DFT results

Calculations on n-type conduction in strontium dialuminate (C2/c, No. 15) with r2SCAN+SOC yield a thermoelectric power at 600 K and a carrier density of 1e+18 cm⁻³ of -477 μV K⁻¹, a thermoelectric power at 600 K and a carrier density of 1e+19 cm⁻³ of -282 μV K⁻¹ and a thermoelectric power at 600 K and a carrier density of 1e+20 cm⁻³ of -112 μV K⁻¹.
Calculations on hole carriers in HgBeSe2 (I-42d, No. 122) with r2SCAN+SOC yield a thermoelectric power at 600 K and a carrier density of 1e+18 cm⁻³ of 609 μV K⁻¹, a thermoelectric power at 600 K and a carrier density of 1e+19 cm⁻³ of 413 μV K⁻¹, a thermoelectric power at 600 K and a carrier density of 1e+20 cm⁻³ of 230 μV K⁻¹ and a thermoelectric power at 600 K and a carrier density of 1e+21 cm⁻³ of 98 μV K⁻¹.
Calculations on n-type conduction in Ge5Se4S (C2/m, No. 12) with HSE06+SOC yield a thermoelectric power at 600 K and a carrier density of 1e+18 cm⁻³ of 26 μV K⁻¹, a thermoelectric power at 600 K and a carrier density of 1e+19 cm⁻³ of -247 μV K⁻¹, a thermoelectric power at 600 K and a carrier density of 1e+20 cm⁻³ of -157 μV K⁻¹ and a thermoelectric power at 600 K and a carrier density of 1e+21 cm⁻³ of -69 μV K⁻¹.
Calculations on n-type conduction in I-copper tungsten sulfide with r2SCAN+SOC yield a thermoelectric power at 600 K and a carrier density of 1e+18 cm⁻³ of -709 μV K⁻¹, a thermoelectric power at 600 K and a carrier density of 1e+19 cm⁻³ of -511 μV K⁻¹, a thermoelectric power at 600 K and a carrier density of 1e+20 cm⁻³ of -318 μV K⁻¹ and a thermoelectric power at 600 K and a carrier density of 1e+21 cm⁻³ of -159 μV K⁻¹.